DFT results

formula & symmetry & system & method & remark & defect formation enthalpy ΔH$_{f}$ [eV] \\
\hline
Nb$_{2}$Se$_{8}$TaW & Pmm2 & neutral selenium-on-tantalum antisite defect (Se$_{Ta}$), 48-atom cell, from the pure elements & r2SCAN+D3(BJ) & - & 3.68 \\
CaY2SnN & P4/mmm & neutral Sn interstitial, 30-atom cell, from the pure elements & r²SCAN & - & 2.04 \\
As$_{3}$S$_{2}$TeY$_{6}$ & C2/m & neutral tellurium-on-arsenic antisite defect (Te$_{As}$) (site 1 of 2), 36-atom cell, from the pure elements & HSE & doubtful: it includes the strain energy of another functional's geometry & 1.19 \\
Ge$_{2}$SSnTe$_{2}$ & Pm & neutral tin-on-sulfur antisite defect (Sn$_{S}$) (next to 4 Ge and 2 Sn), 24-atom cell, from the pure elements & r²SCAN & - & 1.81 \\
Ti2AlC & R-3m & neutral Ti vacancy, 28-atom cell, from the pure elements & DFT-LDA & doubtful: it includes the strain energy of another functional's geometry & 5.34 \\
Ba$_{2}$IrO$_{4}$ & P4/mmm & neutral missing barium atom (v$_{Ba}$), 28-atom cell, from the pure elements & GGA-PBEsol & not the ground state & 5.57 \\
WPtCu & P4/nmm & neutral Pt vacancy, 54-atom cell, from the pure elements & PET-MAD-S 1.6 (machine-learned potential) & - & 2.57 \\
Hf$_{3}$N$_{8}$TiZr$_{3}$ & R$\bar{3}$m & neutral carbon interstitial (C$_{i}$), 60-atom cell, from the pure elements & HSE & doubtful: it includes the strain energy of another functional's geometry & 3.75 \\
H$_{6}$KRuY & F$\bar{4}$3m & neutral missing yttrium atom (v$_{Y}$), 72-atom cell, from the pure elements & vdW-DF2 & doubtful: it includes the strain energy of another functional's geometry & 6.47 \\
AgPd$_{4}$ & R$\bar{3}$m & neutral missing silver atom (v$_{Ag}$), 35-atom cell, Pd-rich & PET-MAD-S 1.6 (machine-learned potential) & - & 1.09 \\
Al$_{3}$Co$_{3}$Ti$_{2}$ & P4mm & neutral missing aluminum atom (v$_{Al}$) (12-fold site), 32-atom cell, from the pure elements & r2SCAN-L & doubtful: it includes the strain energy of another functional's geometry & 2.11 \\
HfTi4NbN6 & P3m1 & neutral Hf-on-Ti antisite (site 1 of 4), 48-atom cell, from the pure elements & DFT-LDA & doubtful: it includes the strain energy of another functional's geometry & -0.11 \\
CaGeMg & P4/nmm & neutral missing magnesium atom (v$_{Mg}$), 48-atom cell, from the pure elements & MS0 & doubtful: it includes the strain energy of another functional's geometry & 1.52 \\
Sc5PdGa4 & P4/mmm & neutral Sc-on-Pd antisite, 40-atom cell, from the pure elements & SOGGA & doubtful: it includes the strain energy of another functional's geometry & 2.32 \\
GaIn$_{5}$P$_{2}$Sb$_{4}$ & Pmm2 & neutral gallium-on-phosphorus antisite defect (Ga$_{P}$) (next to 2 Ga and 2 In), 24-atom cell, from the pure elements & DFT-LDA & - & 1.00 \\
Ge$_{4}$SeSn$_{4}$Te$_{7}$ & P1 & neutral tellurium-on-germanium antisite defect (Te$_{Ge}$) (site 2 of 4), 32-atom cell, from the pure elements & r²SCAN & - & 0.87 \\
BaMo6Te6 & P-6 & neutral Te vacancy (site 1 of 2), 26-atom cell, from the pure elements & r²SCAN & - & 2.56 \\
Mo$_{2}$N$_{4}$NbRu & P3m1 & neutral ruthenium-on-molybdenum antisite defect (Ru$_{Mo}$) (site 2 of 2), 32-atom cell, from the pure elements & GGA-PBEsol & - & 1.98 \\
Mo3VS3Te5 & P1 & neutral S interstitial, 24-atom cell, from the pure elements & r²SCAN & doubtful: it includes the strain energy of another functional's geometry & 0.81 \\
AlAs$_{7}$Ga$_{7}$Sb & R3m & neutral missing gallium atom (v$_{Ga}$) (site 2 of 7), 48-atom cell, from the pure elements & r²SCAN & - & 1.73 \\
Nb$_{2}$S$_{8}$SnZr & P2/m & neutral niobium interstitial (Nb$_{i}$), 24-atom cell, from the pure elements & optB86b-vdW & doubtful: it includes the strain energy of another functional's geometry & -1.49 \\
MgSe2 & Pnnm & neutral Mg vacancy, 24-atom cell, Se-rich & PET-OMat-S (machine-learned potential) & - & 1.56 \\
GeRu$_{6}$Si$_{5}$ & Pmmm & neutral missing ruthenium atom (v$_{Ru}$) (14-fold site), 24-atom cell, from the pure elements & r²SCAN & - & 2.20 \\
BiPt$_{2}$Sn & P$\bar{6}$m2 & neutral nitrogen interstitial (N$_{i}$), 32-atom cell, from the pure elements & r2SCAN-L & doubtful: it includes the strain energy of another functional's geometry & 2.89 \\